First-principles data

PBE gives Sn2Si5 in Imma a ΔHf of 0.11 eV per atom.